Computed values

| compound | symmetry | case | theory | remark | result |
|---|---|---|---|---|---|
| bare (10$\bar{1}$0) surface of GaN | - | etch step (*N)2(*NH)GaF → the surface without it + GaF(g) (GaF leaving; once the site has reacted with 1 HF), computational cell spanning 0.99 nm² in the surface plane | HSE06-D3(BJ)//r²SCAN+rVV10 | not checked against measurements; a spin crossing wasn't calculated; it's only for a move to another site; the saddle may be that of another motion | activation energy 3.84 eV; reverse barrier height measured from the adsorbed product state 0.13 eV; overall activation barrier including desorption (largest uphill energy difference from any state to a later one) 7.00 eV |
| β-Ga$_{2}$O$_{3}$ | C2/m | H$_{\mathrm{i}}$–Fe$_{\mathrm{Ga}}$ pair, charge 0, spin 2, on the Ga site with 6 O at a mean 2.00 Å, about C1 symmetry, nucleus: H with 1 O at 0.99 Å, part of the defect, 3.01 Å from the atom with the most spin | r²SCAN on HSE06 geometries | - | ¹H isotropic hyperfine coupling constant 1.56 MHz; axial component b of the ¹H hyperfine tensor (with A∥ = a + 2b) 2.87 MHz; net spin within the atom's Voronoi cell 0.004 electrons |
| gas-phase dissociative ionization e⁻ + NiMe2(tmeda) → NiMe(tmeda) + CH3⁺ + 2 e⁻ | - | tmeda: tetramethylethylenediamine | PBE0-D3(BJ)//ωB97X-D3(BJ) | not checked against measurements | thermodynamic threshold energy at 0 K 11.82 eV |
| initially bare tetragonal SrTiO3(001), SrO-ended, after adsorbing 7.4 HF per nm² | - | removal of one surface atom as TiF4(g), 1.21 nm² cell | RPBE//r²SCAN+rVV10 | not checked against measurements; a rebuilt layer, which a real surface needn't reach; an upper bound | E$_{rem}$, lowest value among the sites found, any ligands sourced from the surface 3.81 eV |
| aqueous cleavage of the Ta-O bond of TaO(OH)$_{2}$-OTaO(OH)$_{2}$ (a cluster model of Ta$_{2}$O$_{5}$) by oxalic acid | - | plus 3 explicit H2O, etchant conc. 1 M, route beginning with attachment of the incoming group to the metal | ωB97M-V/SMD//B3LYP-D4 | this method missed its lab check; the metal has fewer neighbors than in many solids, so may react far more easily than its film; the metal may hold too few waters; ωB97M-V's barriers on metals are below measured ones; forms with a further bridge, which can be much lower, were left out | largest free energy barrier at 25 °C measured from the reactants or any preceding minimum 61.4 kJ mol⁻¹; log10 of the reaction rate per bond in 1/s from the Eyring equation at 25 °C with 1 M etchant 2.0 |
| bare InP(110) | - | C atom (in C2H5; bonded to 3 H and C) of the adsorbed product of the step ZnEt2 → ZnEt* + Et*, coverage 0.68 per nm² | r²SCAN ΔSCF on r²SCAN+rVV10 geometries | its lab check passed, but had no case like this; the product may have lower forms | C 1s binding energy (referenced to the vacuum level of the adsorbate-free surface, calibrated to one measured line) 289.23 eV |
| amorphous In-Ga-Zn oxide (In:Ga:Zn = 2:3:1) | - | O atom (bonded to 1 In and 2 Ga; to 3 Ga without the defect; 2.46 Å from the defect) at interstitial H (charge -1; as a hydroxyl; nearest metals Ga at 2.4 Å, Ga at 2.5 Å, In at 2.6 Å, Ga at 2.7 Å and In at 2.9 Å) | LAK on r²SCAN geometries | such values missed their lab check; a learned potential made the glass; it may ionize in a larger cell; metals trap two of the electrons, and in HSE06 such forms are almost never as stable as charge +1 | nuclear quadrupole coupling constant C_Q of ¹⁷O 5.16 MHz |
| ZnSnO$_{3}$ in the amorphous state | - | reaction Zn-O + H2O → Zn-OH + H-O of one molecule with one Zn-O bond, attack on Zn with 4 O ligands, at one bond of length 2 Å selected for a low TS, leaving O attached to 2 Zn and 1 Sn at 97° and 125° relative to the bond | r²SCAN+rVV10 | barely checked against measurements; a learned potential made the glass; other bonds change too; probably about 0.2 eV too low, to judge by coupled cluster on molecules; the search is unsure in glasses with a metal; includes the molecule's move from another atom, where it may react more easily | reaction barrier measured from the molecule's most stable state beside the bond 0.50 eV |
| α-cristobalite SiO$_{2}$(101) with single silanols (one OH per surface Si) at 4.9 per nm² | - | reaction O-GaCl2* + H → O-GaCl* + HCl (ligand's removal by a hydrogen atom; following O-H* + GaCl3 → O-GaCl2* + HCl; the grafted Ga is bonded to one O and one OH of the surface), cell cross-section 1.63 nm² parallel to the surface | r²SCAN+rVV10 | not checked against measurements | activation barrier relative to the adsorbed state 0.40 eV; relative energy of the transition state (zero = separated reactants) 0.30 eV; activation energy of the reverse reaction starting from the adsorbed products 0.71 eV; overall barrier height, largest energy difference between any state and a later, higher one, counting desorption 0.40 eV |
| amorphous In-Ga oxide (In:Ga = 2:1) | - | O atom (bonded to 2 In and 1 Ga; 3.27 Å from the defect) (the higher in coupling of 2 such) at an O vacancy holding one H (charge -1; as H on metal; the missing O was bonded to 1 In and 2 Ga; nearest metals In at 1.7 Å, Ga at 1.9 Å, Ga at 2.4 Å, In at 3.2 Å and Ga at 3.4 Å) | LAK on r²SCAN geometries | such values missed their lab check; a learned potential made the glass; it may ionize in a larger cell; metals trap two of the electrons, and in HSE06 such forms are almost never as stable as charge +1 | nuclear quadrupole coupling constant C_Q of ¹⁷O 4.96 MHz |
| cleavage of the Ga–O bond of Ga(OH)$_{2}$(H$_{2}$O)–OSi(OH)$_{3}$, a molecular model of gallium silicate, by HF together with H$_{3}$O⁺ in water | - | 3 extra explicit H2O, [preassociated etchant] = 1 M, via initial coordination of the entering group to the metal | LC-ωPBE-D3(BJ)/SMD//B3LYP-D4 | this method missed its lab check; the metal has fewer neighbors than in many solids, so may react far more easily than its film; the metal may hold too few waters; ωB97M-V's barriers on metals are below measured ones; forms with a further bridge, which can be much lower, were left out | largest free energy barrier at 25 °C measured from the reactants or any preceding minimum 45.2 kJ mol⁻¹; log10 of the reaction rate per bond in 1/s from the Eyring equation at 25 °C with the preassociated etchant complex at 1 M 4.9 |
| Ti2AlC | P63/mmc | interstitial N, most stable site, N next to 3 Al and 2 Ti, N taken from NH3 with release of H2 | PBEsol on rescaled r²SCAN geometries | not checked against measurements | solution energy without ZPE correction -0.19 eV; ΔE$_{sol}$ (with r2SCAN ZPE correction) -0.60 eV |
| Si–C bond-breaking reaction of SiF$_{3}$-C(SiH$_{3}$)$_{3}$ (a cluster modeling SiC or SiCO) with HF$_{2}$⁻ in water | - | associative attack at 1 molar etchant, with 3 more water molecules included explicitly | r²SCAN-D4/SMD//B3LYP-D4 | this method missed its lab check; the change with temperature is unreliable; rough, as its top isn't a saddle | log10 of the reaction rate per bond in 1/s from the Eyring equation at 80 °C with 1 M etchant 1.6 |
| cubic ZnS (F-43m) containing 4.0×10²⁰ cm⁻³ substitutional Al on Zn sites (1.56% site fraction) | - | neutral dopants in a periodic supercell, undoped r2SCAN lattice parameters, without SOC | LAK on r²SCAN geometries | the same calculation in HSE06 missed its lab check | theoretical ΔE$_{g}$ on doping (host-like band edges) -0.009 eV |
| hydroxylated monoclinic ZrO2(-111), with 2.3 terminal OH, 2.3 bridging OH and 2.3 H2O per nm² | - | N atom (in C9H24HfN3; bonded to 2 C and Hf, and to Zr of the surface) of the adsorbed product of the step O-H* + Hf(NEtMe)4 → O-Hf(NEtMe)3* + HNEtMe, coverage 0.75 per nm² | PBEsol ΔSCF on r²SCAN+rVV10 geometries | not checked against measurements; the product may have lower forms | ΔBE(N 1s) relative to N bonded to 2 C and 1 Hf in Hf(NEtMe)4(g) -0.30 eV |
| amorphous HfO2 on amorphous InGaZn4O7 | - | O atom (bonded to 1 Ga at 1.86 Å, 2 Zn at 1.99 to 2.11 Å and 1 Hf at 2.31 Å; 2.9 Å from the defect's centre; 0.8 Å into the amorphous InGaZn4O7 from the interface) at an O vacancy with 2 N in place of 2 O beside it (charge +2; 0.8 Å into the amorphous InGaZn4O7 from the interface) in a stack | r²SCAN ΔSCF on HSE06 geometries | atoms' shifts narrowly missed their lab check; one small model of the interface; includes a wider rearrangement of the stack; atoms move off their sites | E$_{B}$ − ⟨E$_{B}$⟩ for O 1s (average taken inside the amorphous InGaZn$_{4}$O$_{7}$ without the defect) 0.14 eV |